Q: What does HSE06 hybrid DFT give for a substitutional Br impurity in trigonal tellurium (P3₁21) (Δμi = 0 for all elements, relative to the elemental phases) (remark: an unsure finite-size correction; not checked against measurements)?
A: The defect formation enthalpy with the Fermi energy at midgap is 0.23 eV, the equilibrium charge state for a mid-gap Fermi level is 1 e, the charge-state +1 formation energy (EF at the VB maximum) is -0.14 eV, the charge-state 0 formation energy (EF at the VB maximum) is 0.35 eV and the charge-state -1 formation energy (EF at the VB maximum) is 0.92 eV.

Q: What does HSE06 hybrid DFT give for substitutional Ti on the Hf site in ferroelectric orthorhombic hafnium oxide (Δμi = 0 for all elements, relative to the elemental phases) (remark: a hybrid suits this metal reservoir poorly; not checked against measurements)?
A: The defect formation enthalpy with the Fermi energy at midgap is 1.84 eV, the equilibrium charge state for a mid-gap Fermi level is 0.00 e, the charge-state +2 formation energy (EF at the VB maximum) is -0.02 eV, the charge-state 0 formation energy (EF at the VB maximum) is 1.84 eV, the charge-state -1 formation energy (EF at the VB maximum) is 5.56 eV and the charge-state -2 formation energy (EF at the VB maximum) is 10.77 eV.

Task: estimate the r2SCAN with HSE06 band edges result for substitutional Sb on the Ce site in ceria (CeO₂) (Fm3̄m) (Δμi = 0 for all elements, relative to the elemental phases) (remark: not checked against measurements).
Answer: defect formation enthalpy with the Fermi energy at midgap 7.32 eV and equilibrium charge state for a mid-gap Fermi level 1 e

Q: What does rev-vdW-DF2 with HSE06 band edges give for a Na interstitial in aluminum antimonide (Δμi = 0 for all elements, relative to the elemental phases) (remark: a lower state may be missing; not checked against measurements)?
A: The defect formation enthalpy with the Fermi energy at midgap is 0.41 eV and the equilibrium charge state for a mid-gap Fermi level is 1 e.

Task: estimate the HSE06 hybrid DFT result for interstitial O in zinc-blende InP (F-43m) (with the pure elements as reservoirs) (remark: a lower state may be missing; not checked against measurements).
Answer: defect formation enthalpy with the Fermi energy at midgap -1.00 eV, equilibrium charge state for a mid-gap Fermi level 0.00 e and charge-state 0 formation energy (EF at the VB maximum) -1.00 eV

Task: estimate the HSE06 hybrid DFT result for substitutional Br on the N site in anosovite-type tantalum(V) nitride (occupying 8f with 3 Ta neighbours averaging 2.01 Å, pure elements as chemical-potential references) (remark: not checked against measurements).
Answer: defect formation enthalpy with the Fermi energy at midgap 0.84 eV, equilibrium charge state for a mid-gap Fermi level 2 e and charge-state +2 formation energy (EF at the VB maximum) -1.43 eV

Task: estimate the HSE06 hybrid DFT result for a Pd interstitial in tungstenite (tungsten disulfide) (P6₃/mmc) (Δμi = 0 for all elements, relative to the elemental phases) (remark: a lower state may be missing; a hybrid suits this metal reservoir poorly; not checked against measurements).
Answer: defect formation enthalpy with the Fermi energy at midgap 1.26 eV, equilibrium charge state for a mid-gap Fermi level 0.00 e and charge-state 0 formation energy (EF at the VB maximum) 1.26 eV

Q: What does rev-vdW-DF2 with HSE06 band edges give for a Ta interstitial in zinc oxide (Δμi = 0 for all elements, relative to the elemental phases) (remark: a lower state may be missing; an unsure finite-size correction; not checked against measurements)?
A: The defect formation enthalpy with the Fermi energy at midgap is -1.07 eV and the equilibrium charge state for a mid-gap Fermi level is 5 e.

Q: What does HSE06 hybrid DFT give for La on Ba's site in tetragonal BaTiO3 (P4mm) (with the pure elements as reservoirs) (remark: the perfect host is probably unstable at 0 K; a hybrid suits this metal reservoir poorly; not checked against measurements)?
A: The defect formation enthalpy with the Fermi energy at midgap is -2.64 eV, the equilibrium charge state for a mid-gap Fermi level is 1 e and the charge-state +1 formation energy (EF at the VB maximum) is -4.33 eV.

Task: estimate the HSE06 hybrid DFT result for substitutional B on the Se site in zinc selenide (Δμi = 0 for all elements, relative to the elemental phases) (remark: not checked against measurements).
Answer: defect formation enthalpy with the Fermi energy at midgap 6.08 eV, equilibrium charge state for a mid-gap Fermi level -1 e, charge-state +1 formation energy (EF at the VB maximum) 5.46 eV, charge-state 0 formation energy (EF at the VB maximum) 6.17 eV, charge-state -1 formation energy (EF at the VB maximum) 7.29 eV and charge-state -2 formation energy (EF at the VB maximum) 9.20 eV

Task: estimate the HSE06 hybrid DFT result for substitutional K on the Ge site in rhombohedral germanium telluride (Δμi = 0 for all elements, relative to the elemental phases) (remark: not checked against measurements).
Answer: defect formation enthalpy with the Fermi energy at midgap -1.51 eV, equilibrium charge state for a mid-gap Fermi level -1 e and charge-state -1 formation energy (EF at the VB maximum) -1.14 eV

Q: What does HSE06 hybrid DFT give for Be on Zr's site in monoclinic ZrO2 (P21/c) (with the pure elements as reservoirs) (remark: a hybrid suits this metal reservoir poorly; not checked against measurements)?
A: The defect formation enthalpy with the Fermi energy at midgap is 5.91 eV, the equilibrium charge state for a mid-gap Fermi level is -2 e and the charge-state -2 formation energy (EF at the VB maximum) is 11.17 eV.

Task: estimate the r2SCAN with HSE06 band edges result for substitutional Zr on the Ge site in rutile germanium dioxide (Δμi = 0 for all elements, relative to the elemental phases) (remark: not checked against measurements).
Answer: defect formation enthalpy with the Fermi energy at midgap -4.28 eV and equilibrium charge state for a mid-gap Fermi level 0.00 e

Task: estimate the rev-vdW-DF2 with HSE06 band edges result for substitutional Pb on the Ga site in CuAu-ordered GaAlAs₂ (ordered compound, μi set to the pure elements) (remark: not checked against measurements).
Answer: defect formation enthalpy with the Fermi energy at midgap 1.75 eV and equilibrium charge state for a mid-gap Fermi level 1 e

Q: What does rev-vdW-DF2 with HSE06 band edges give for Co on Ge's site in zinc-blende GeSi (F-43m) (with the pure elements as reservoirs) (remark: not checked against measurements)?
A: The defect formation enthalpy with the Fermi energy at midgap is 1.26 eV and the equilibrium charge state for a mid-gap Fermi level is -1 e.

Task: estimate the rev-vdW-DF2 with HSE06 band edges result for Te on S's site in 2H-MoS2 (P63/mmc) (with the pure elements as reservoirs) (remark: not converged with the cell's size; not checked against measurements).
Answer: defect formation enthalpy with the Fermi energy at midgap 1.19 eV and equilibrium charge state for a mid-gap Fermi level 0.00 e

Q: What does rev-vdW-DF2 with HSE06 band edges give for an O interstitial in zinc-blende aluminum phosphide (Δμi = 0 for all elements, relative to the elemental phases) (remark: a lower state may be missing; not checked against measurements)?
A: The defect formation enthalpy with the Fermi energy at midgap is -1.93 eV and the equilibrium charge state for a mid-gap Fermi level is 0.00 e.

Q: What does HSE06 hybrid DFT give for substitutional P on the Sb site in gallium antimonide (Δμi = 0 for all elements, relative to the elemental phases) (remark: an unsure finite-size correction; not checked against measurements)?
A: The defect formation enthalpy with the Fermi energy at midgap is -0.22 eV, the equilibrium charge state for a mid-gap Fermi level is 0.00 e and the charge-state 0 formation energy (EF at the VB maximum) is -0.22 eV.

Task: estimate the rev-vdW-DF2 with HSE06 band edges result for substitutional In on the Al site in magnesium aluminate spinel (Δμi = 0 for all elements, relative to the elemental phases) (remark: not checked against measurements).
Answer: defect formation enthalpy with the Fermi energy at midgap 4.92 eV and equilibrium charge state for a mid-gap Fermi level 0.00 e

Task: estimate the r2SCAN with HSE06 band edges result for substitutional Cd on the Sn site in rutile tin dioxide (P4₂/mnm) (Δμi = 0 for all elements, relative to the elemental phases) (remark: not checked against measurements).
Answer: defect formation enthalpy with the Fermi energy at midgap 5.80 eV and equilibrium charge state for a mid-gap Fermi level -1 e

Task: estimate the HSE06 hybrid DFT result for substitutional O on the N site in h-boron nitride (P6₃/mmc) (Δμi = 0 for all elements, relative to the elemental phases) (remark: not checked against measurements).
Answer: defect formation enthalpy with the Fermi energy at midgap -0.30 eV, equilibrium charge state for a mid-gap Fermi level 1 e, charge-state +1 formation energy (EF at the VB maximum) -3.06 eV and charge-state -1 formation energy (EF at the VB maximum) 6.41 eV

Q: What does r2SCAN with HSE06 band edges give for substitutional Sr on the In site in bixbyite indium oxide (Ia3̄) (at the 8a Wyckoff position, CN = 6 (O), d_avg = 2.18 Å, Δμi = 0 for all exchanged species, referenced to the pure elements) (remark: not checked against measurements)?
A: The defect formation enthalpy with the Fermi energy at midgap is 0.00 eV and the equilibrium charge state for a mid-gap Fermi level is -1 e.

Q: What does HSE06 hybrid DFT give for P on C's site in 4H-SiC (P63mc) (on the 2a site with 4 Si neighbours at a mean 1.89 Å, with the pure elements as reservoirs) (remark: not checked against measurements)?
A: The defect formation enthalpy with the Fermi energy at midgap is 1.70 eV, the equilibrium charge state for a mid-gap Fermi level is 1 e, the charge-state +1 formation energy (EF at the VB maximum) is 0.13 eV and the charge-state 0 formation energy (EF at the VB maximum) is 3.22 eV.

Q: What does rev-vdW-DF2 with HSE06 band edges give for substitutional B on the O site in rhombohedral indium gallium zinc oxide (R3m) (at the 3a Wyckoff position, CN = 3 (Ga), d_avg = 1.91 Å, Δμi = 0 for all exchanged species, referenced to the pure elements) (remark: a lower state may be missing; not checked against measurements)?
A: The defect formation enthalpy with the Fermi energy at midgap is 1.68 eV and the equilibrium charge state for a mid-gap Fermi level is 3 e.

Task: estimate the r2SCAN with HSE06 band edges result for substitutional W on the Pb site in tetragonal lead titanate (Δμi = 0 for all elements, relative to the elemental phases) (remark: not checked against measurements).
Answer: defect formation enthalpy with the Fermi energy at midgap 0.52 eV and equilibrium charge state for a mid-gap Fermi level 3 e

Task: estimate the r2SCAN with HSE06 band edges result for Pb on Mg's site in MgO (Fm-3m) (with the pure elements as reservoirs) (remark: not checked against measurements).
Answer: defect formation enthalpy with the Fermi energy at midgap 7.52 eV and equilibrium charge state for a mid-gap Fermi level 0.00 e

Task: estimate the HSE06 hybrid DFT result for substitutional Zr on the Al site in aluminum nitride (Δμi = 0 for all elements, relative to the elemental phases) (remark: a hybrid suits this metal reservoir poorly; not checked against measurements).
Answer: defect formation enthalpy with the Fermi energy at midgap 0.90 eV, equilibrium charge state for a mid-gap Fermi level 1 e, charge-state +1 formation energy (EF at the VB maximum) -1.90 eV, charge-state 0 formation energy (EF at the VB maximum) 2.67 eV and charge-state -1 formation energy (EF at the VB maximum) 7.88 eV

Task: estimate the rev-vdW-DF2 with HSE06 band edges result for substitutional Bi on the Hf site in orthorhombic HZO (Cmmm) (Δμi = 0 for all elements, relative to the elemental phases) (remark: not checked against measurements).
Answer: defect formation enthalpy with the Fermi energy at midgap 7.47 eV and equilibrium charge state for a mid-gap Fermi level -1 e

Q: What does HSE06 hybrid DFT give for substitutional Gd on the Ga site in gallium nitride (Δμi = 0 for all elements, relative to the elemental phases) (remark: the guest's 4f shell is frozen; not checked against measurements)?
A: The defect formation enthalpy with the Fermi energy at midgap is -0.40 eV, the equilibrium charge state for a mid-gap Fermi level is 0.00 e and the charge-state 0 formation energy (EF at the VB maximum) is -0.40 eV.

Q: What does rev-vdW-DF2 with HSE06 band edges give for substitutional H on the Te site in 2H-molybdenum ditelluride (P6₃/mmc) (Δμi = 0 for all elements, relative to the elemental phases) (remark: not checked against measurements)?
A: The defect formation enthalpy with the Fermi energy at midgap is 2.27 eV and the equilibrium charge state for a mid-gap Fermi level is 0.00 e.

Task: estimate the HSE06 hybrid DFT result for substitutional Sb on the As site in cubic In₃AlAs₄ (P4̄3m) (ordered compound, μi set to the pure elements) (remark: not checked against measurements).
Answer: defect formation enthalpy with the Fermi energy at midgap 0.58 eV, equilibrium charge state for a mid-gap Fermi level 0.00 e and charge-state 0 formation energy (EF at the VB maximum) 0.58 eV

Q: What does HSE06 hybrid DFT give for an Al interstitial in monoclinic boron carbide (Cm) (Δμi = 0 for all elements, relative to the elemental phases) (remark: a lower state may be missing; not checked against measurements)?
A: The defect formation enthalpy with the Fermi energy at midgap is 5.75 eV, the equilibrium charge state for a mid-gap Fermi level is 1 e, the charge-state +3 formation energy (EF at the VB maximum) is 0.56 eV, the charge-state +1 formation energy (EF at the VB maximum) is 3.85 eV, the charge-state -1 formation energy (EF at the VB maximum) is 8.95 eV and the charge-state -2 formation energy (EF at the VB maximum) is 12.27 eV.